HSE06 run on t-ZrO₂, As_O (remark: not checked against measurements) finished: highest stable charge = 7 e, lowest stable charge = -1 e
DD-RSH-CAM run on γ-InSe [R3m], Br_Se, Wyckoff 3a site, 3-fold coordinated by In, mean neighbour distance 2.65 Å (remark: this method missed its lab check) finished: highest stable charge = 1 e, lowest stable charge = 0.00 e
r²SCAN with HSE06 band edges run on sinoite (Si₂ON₂), Se_O (remark: a further charge may be stable) finished: highest stable charge = 1 e, lowest stable charge = 0.00 e
HSE06 run on 2H-MoS₂ [P6₃/mmc], Mg_Mo (remark: a further charge may be stable) finished: highest stable charge = 0.00 e
DD-RSH-CAM run on GaSb, Ge_Sb (remark: this method missed its lab check) finished: highest stable charge = 0.00 e, lowest stable charge = -1 e
r²SCAN with HSE06 band edges run on tetragonal rutile SnO₂, Alᵢ (remark: a further charge may be stable; a lower state may be missing) finished: highest stable charge = 3 e, lowest stable charge = 0.00 e
r²SCAN with HSE06 band edges run on beta-SiC, Sr_Si finished: highest stable charge = 2 e, lowest stable charge = -1 e
HSE06 run on zinc-blende GeSi, Hᵢ finished: highest stable charge = 1 e, lowest stable charge = -1 e
DD-RSH-CAM run on 2H-WS₂, Cᵢ (remark: a lower state may be missing; this method missed its lab check) finished: highest stable charge = 0.00 e, lowest stable charge = -2 e
r²SCAN with HSE06 band edges run on HfZrO4 [Cmmm], interstitial N (remark: a lower state may be missing; a further charge may be stable) finished: highest stable charge = 3 e, lowest stable charge = -3 e
DD-RSH-CAM run on AlAs, Pd_Al finished: highest stable charge = 1 e, lowest stable charge = -2 e
DD-RSH-CAM run on CuAu-I GaAlAs₂, H_As, atomically ordered alloy (remark: a further charge may be stable) finished: highest stable charge = 2 e, lowest stable charge = -2 e
r²SCAN+rVV10 with HSE06 band edges run on hexagonal BN, Sn_B (remark: this method missed its lab check) finished: highest stable charge = 1 e, lowest stable charge = -1 e
HSE06 run on wurtzite CdSe, Ti_Cd (remark: this method missed its lab check) finished: highest stable charge = 2 e, lowest stable charge = 0.00 e
DD-RSH-CAM run on ZnInGaO4 [R3m], Ge on Ga's site (remark: a further charge may be stable; this method missed its lab check) finished: highest stable charge = 1 e, lowest stable charge = 0.00 e
HSE06 run on substitutional Ga on the Se site in freestanding 2H-WSe₂ monolayer finished: highest stable charge = 1 e, lowest stable charge = -1 e